DFT results

## Ti<sub>6</sub>SnPb (Amm2)
PET-MAD-S 1.6 (machine-learned potential) results
energy of mixing from Ti3Sn and Ti3Pb in the Cmcm structure: 8.418 meV/atom

## Ti<sub>12</sub>Sn<sub>3</sub>Pb (Imm2)
DFT-HSE06 results
remark: doubtful: it includes the strain energy of another functional's geometry
energy of mixing from Ti3Sn and Ti3Pb in the Cmcm structure: 0.216 meV/atom